* WAlBi (I4mm, no. 107): DFT-PBE bulk modulus B0 121 GPa
* Sn2Pb6Se5Te2S (Pm): PET-OMat-S (machine-learned potential) bulk modulus B0 32 GPa
* ZrPtGe2 (Pmn2_1, no. 31): PET-MAD-S 1.6 (machine-learned potential) bulk modulus B0 111 GPa
* CuAgAl2Se4 (I-4): PBE+D3(BJ) bulk modulus B0 64 GPa
* LaSiGeNbO8 (I-4m2, no. 119): DFT-r2SCAN bulk modulus B0 174 GPa
* Y2O3 (R-3c): DFT-PBE bulk modulus B0 138 GPa; vs experimental value: Y2O3 (Ia-3): bulk modulus = 145 GPa
* SnGeSi2O8 (P-1, no. 2): MACE-MPA-0 (machine-learned potential) bulk modulus B0 233 GPa
* Be2SiGeAs4 (I-4, no. 82): PET-OMat-S (machine-learned potential) bulk modulus B0 72 GPa
* TaNb2P3 (Cc): DFT-PBEsol bulk modulus B0 209 GPa
* Y2Sc3InAl2N8 (Pm): PET-MAD-S 1.6 (machine-learned potential) bulk modulus B0 188 GPa
* Pd2Pt4Ge3 (Amm2, no. 38): PET-MAD-S 1.6 (machine-learned potential) bulk modulus B0 155 GPa
* Rh2CoNiTi4 (P4/mmm, no. 123): PET-OMat-S (machine-learned potential) bulk modulus B0 168 GPa
* CrPtTe4 (P-3m1, no. 164): PET-OMat-S (machine-learned potential) bulk modulus B0 40 GPa
* Zn4SSeTe2 (Pmm2): DFT-PBE bulk modulus B0 51 GPa
* CuInAl (Fmmm, no. 69): PET-MAD-S 1.6 (machine-learned potential) bulk modulus B0 89 GPa
* GeSi13 (R3m): GFN1-xTB (tight binding) bulk modulus B0 83 GPa